| Crystal | Symmetry | Case | Functional | Density of states within about 0.2 eV of the Fermi level [states/eV per atom] |
|---|---|---|---|---|
| Li2CdSb | Fm-3m | (110) surface, 9.5 Å film | MS-PBEl | 0.356 |